Computed values

According to r2SCAN, hexagonal VN (P63mc, No. 186) (pressure: 9 GPa) (remark: doubtful: it includes the strain energy of another functional's geometry) has an enthalpy relative to the rocksalt structure of 273.5 meV/atom.